DFT results

According to PBE+D3(BJ), TiZrSe2Te2 (space group Pm) has a calculated Eg of 0.00 eV. According to r²SCAN, Sn2Si (space group Imma) ([010] axis strained uniaxially by +1%) has an average volume per atom of 29.8 Å3/atom. In the lab, unstrained Sb2Te3 (rhombohedral, R-3m) shows a band gap of 0.3 eV. At the HSE06@PBE level, Sb2Te3 (diantimony tritelluride) (space group Pnma) (uniaxial ε_[001] = +2.4%, ε⊥ = 0) shows a calculated Eg of 0.77 eV. According to BLYP, Ni3Fe2Mn (space group C2/m) (-1.5% (100) biaxial strain) has a magnetic moment of 1.52 μ_B/atom. At the GGA-PBE level, Ag7Li (space group Fm-3m) (at the lattice parameters of LiPd7) shows a N(E) within ~0.2 eV of EF of 0.282 states/eV per atom. At the MACE-MPA-0 (machine-learned potential) level, Ni3Pd3FeMn (space group Amm2) (uniaxial ε_[010] = +1.5%, ε⊥ = 0) shows a strain-induced change in total energy of 2.135 meV/atom and a uniaxial stress σ (positive in tension) of 3.391 GPa. According to GFN1-xTB (tight binding), SnSi2Ge3 (space group Cm) (Cm order with 44% unlike pairs) has an average volume per atom of 24.5 Å3/atom. At the PBE+D3(BJ) level, CdSnTe2 (space group R3m) shows an average volume per atom of 34.5 Å3/atom.